Computed values

1. Zr6In2N in P4/mmm, +0.5% uniaxial strain along [110]: WC electronic density of states near the Fermi level (within about 0.2 eV) 1.019 states/eV per atom
2. trigonal Ti2VSi3C6 in P3m1, -1% uniaxial strain along [11-20]: optB88-vdW electronic density of states near the Fermi level (within about 0.4 eV) 0.303 states/eV per atom
3. trigonal Ga3B3As4Sb2 in P3m1, -1.2% biaxial strain in the (0001) plane: DFT-r2SCAN lattice constant a 3.766 angstrom, c-axis lattice parameter 19.02 angstrom, density ρ 5.576 g/cm^3, average nearest-neighbor distance 2.274 angstrom, smallest first-neighbour distance of antimony 2.280 angstrom, d_max from Sb to its first coordination shell 2.492 angstrom
4. UPdCu4 in F-43m: r2SCAN0 (remark: doubtful) theoretical band gap 1.23 eV
5. Mo2S2SeTe, 2D sheet: DFT-HSE06 (remark: doubtful) CBM depth below vacuum 4.30 eV
6. hexagonal Mn5Si3 in P63/mcm, +1% biaxial strain in the (0001) plane, other dimensions held: DFT-r2SCAN strain energy Es 3.937 meV per atom, mean in-plane stress σ∥ (positive = tensile) 6.001 GPa
7. tetragonal CuPt4Ni3 in P4/mmm: CHGNet 0.3.0 (machine-learned potential) V/N 13.5 Å³ per atom
8. hexagonal Ni3Hf3Ge2Si in P-62m, on the lattice of Hf3Ti3Ge2Si: DFT-r2SCAN electronic density of states near the Fermi level (within about 0.2 eV) 0.360 states/eV per atom
9. tetragonal Mo5V3 in P4/mmm: DFT-PBEsol theoretical band gap 0.00 eV
10. monoclinic C18H8N4O2 in P21/c, at 4 GPa: MACE-MPA-0+D3(BJ) (machine-learned potential) (remark: without LO-TO splitting) highest-frequency Γ mode without LO–TO splitting 3246 1/cm
11. trigonal Mn2PbSeTe2 in P3m1: DFT-r2SCAN (remark: not the ground state) V/N 33.7 Å³ per atom
12. HfZr2TiN2 in Amm2: WC V/N 14.7 Å³ per atom